Calculated properties

According to DFT (r2SCAN), an ordered alloy with Te on 1 of 16 Cu sites in Cu (space group Fm-3m, No. 225) (neutral Im-3m Cu15Te cell, [110] uniaxial tensile loading, all other stresses relaxed to zero) has a transverse strain along [001] at 1% tensile strain of -0.9 %, a transverse strain along [001] at 2.5% tensile strain of -2.3 %, a transverse strain along [001] at 5% tensile strain of -4.8 %, a transverse strain along [001] at 6.2% tensile strain of -6.1 %, a transverse strain along [001] at 7.5% tensile strain of -7.5 % and a transverse strain along [001] at 8.8% tensile strain of -8.8 %.
According to DFT (r2SCAN), AlAs (space group F-43m, No. 216) (tensile axis [100], superimposed isotropic tension held at 2 GPa, remaining stresses relaxed, with the hydrostatically expanded crystal as the stress and strain reference) has a lateral strain normal to both the tensile axis and [010] at 15% elongation of -3.2 %, a lateral strain normal to both the tensile axis and [010] at 17.5% elongation of -3.5 %, a lateral strain normal to both the tensile axis and [010] at 20% elongation of -3.7 %, a lateral strain normal to both the tensile axis and [010] at 22.5% elongation of -3.8 %, a lateral strain normal to both the tensile axis and [010] at 25% elongation of -3.9 % and a lateral strain normal to both the tensile axis and [010] at 27.5% elongation of -3.9 %.
According to DFT (r2SCAN), InP (space group P63mc, No. 186) (WZ, [10-10] tension, other σij = 0) has a lateral strain normal to both the tensile axis and [-12-10] at 15% elongation of -3.0 %, a lateral strain normal to both the tensile axis and [-12-10] at 17.5% elongation of -3.6 %, a lateral strain normal to both the tensile axis and [-12-10] at 18.4% elongation of -3.7 %, a lateral strain normal to both the tensile axis and [-12-10] at 20% elongation of -4.0 % and a lateral strain normal to both the tensile axis and [-12-10] at 22.5% elongation of -4.1 %.
According to DFT (r2SCAN), Ru (space group Fm-3m, No. 225) (under uniaxial tension along [221], all other stress components relaxed) has a transverse strain along [1-10] at 1% tensile strain of -0.1 % and a transverse strain along [1-10] at 2.5% tensile strain of -0.1 %.
According to DFT (r2SCAN), W (space group Pm-3n, No. 223) (A15-type structure, tensile axis [100], uniaxial stress state) (remark: past the first instability in r2SCAN) has a transverse strain along [010] at 15% tensile strain of -2.9 %, a transverse strain along [010] at 17.5% tensile strain of -3.3 %, a transverse strain along [010] at 20% tensile strain of -3.7 %, a transverse strain along [010] at 22.5% tensile strain of -4.1 %, a transverse strain along [010] at 25% tensile strain of -4.4 % and a transverse strain along [010] at 27.5% tensile strain of -4.8 %.